## Ir2Os7Mo6N3(001) surface (Cm), slab: large
r2SCAN meta-GGA results
r²SCAN ΔE_ads(N): -1.41 eV
r²SCAN ΔE_ads(O): -0.37 eV
nitrogen adsorption energy minus oxygen adsorption energy with the r2SCAN meta-GGA functional: -1.05 eV

## Re25Ca4 (I-43m)
r2SCAN meta-GGA results
volume per atom: 15.9 A^3/atom

## Ni2TlCs3Te4 (Cmcm)
r2SCAN meta-GGA results
density: 5.77 g/cm^3
energy above the convex hull of competing phases: 48 meV atom⁻¹
cohesive energy: 2.94 eV/atom

## Ga5In7O18 (P-62m)
r2SCAN meta-GGA results
formation enthalpy: -1.94 eV/atom